Calculated properties

Calculations on Ge2 Rh2 Tm1 (No. 139) with r²SCAN yield an average volume of thulium atoms by Bader partitioning of 15.6 Å^3, an average volume of rhodium atoms by Bader partitioning of 18.4 Å^3 and an average volume of germanium atoms by Bader partitioning of 16.5 Å^3. With r2SCAN+rVV10, we obtain for La1 Te6 Y1 (No. 38) a C11 of 102 GPa, a C12 of 62.7 GPa, a C13 of 13.1 GPa, a C22 of 100 GPa, a C23 of 13.7 GPa and a C33 of 57.6 GPa. Calculations on Mn2 O5 P1 (No. 62) with r2SCAN+U yield an electron effective mass along [100] of 3.1 m_e and an electron mass parallel to the b-axis of 6.3 m_e. Calculations on C14H8Br6 (No. 2) with r2SCAN+rVV10 shifted to the HSE06 gap yield a direct absorption edge (α = 1 μm⁻¹) of 3.26 eV, a calculated absorption onset relative to the band gap of 0.06 eV, a direct absorption edge (α = 10 μm⁻¹) of 3.55 eV, a direct absorption coefficient at 589 nm of 0.00 per μm and a maximum theoretical PV efficiency for a 0.5-micrometer-thick absorber (direct absorption only) of 2.4 %. Calculations on C15H15N5O3Zn (No. 2) with r2SCAN+rVV10 shifted to the HSE06 gap yield a refractive index n at 38° from [100] (λ = 589 nm) of 1.59, a refractive index (589 nm, 33° from c) of 1.81 and an index of refraction at 589 nm along a principal axis tilted 46° from b of 1.99. Calculations on Cu1 N2 Ti4 Zn1 (No. 187) with r²SCAN yield a (ρλ)_max (worst transport axis) of 40.6 ×10⁻¹⁶ Ω m². With r2SCAN+rVV10, we obtain for Ba2 Bi3 Pt1 (No. 69) a DOS at EF with SOC of 0.49 per eV per atom. Calculations on SrPtBi2 (Cmcm) with r2SCAN+rVV10 yield a DOS(EF) of 0.32 per eV per atom. With r2SCAN+rVV10 shifted to the HSE06 gap, we obtain for As2 Cu1 K3 Rb2 (No. 194) a zero-frequency electronic refractive index of 2.43, a high-frequency dielectric constant of 5.88, a refractive index n (λ = 589 nm) of 3.19, a static electronic birefringence of 0.463, a Δn(589 nm) of 1.307 and a direct absorption edge (α = 1 μm⁻¹) of 1.55 eV. With r²SCAN, we obtain for As3 O12 Rb1 Sn2 (No. 167) an atomic volume of 15 Å³ per atom. With r²SCAN, we obtain for Ga3 In1 Sn3 (No. 176) a NN Ga–Ga separation of 2.87 Å, a shortest Ga–Sn distance of 3.02 Å and a shortest In–Sn distance of 3.23 Å. Calculations on Ag6InF12 (R-3) with r²SCAN yield a mh (∥ ab) of 7.9 m_e and a hole effective mass along c of 12 m_e. Calculations on Y3InN (P63/mmc) with r²SCAN yield a 2p orbital population per N atom (occupied states) of 4.1 and an occupied N 2p band center relative to the Fermi level of -3.96 eV. With r2SCAN+rVV10, we obtain for C10H24GaN3 (No. 2) a B0 of 11 GPa. Calculations on Rb3NpSb3Se8 (R-3m) with r2SCAN+rVV10 yield a mh (∥ ab) of 0.60 m_e and a hole effective mass along c of 3.7 m_e. Calculations on Al1 Ge2 La1 Pt1 (No. 107) with r²SCAN yield a shortest Pt–Al distance of 2.42 Å, a shortest Pt–Ge distance of 2.53 Å and a shortest La–Ge distance of 3.32 Å.